First-principles data

DFT (r2SCAN) run on Li2Ni3Si in No. 166 (remark: without LO-TO splitting) finished: highest zone-center phonon = 459 cm⁻¹